| Crystal | Symmetry | Functional | Atomic volume [Å^3/atom] |
|---|---|---|---|
| PoTeCl2 | C2/m, no. 12 | PET-MAD-S 1.6+D3(BJ) (machine-learned potential) | 29.1 |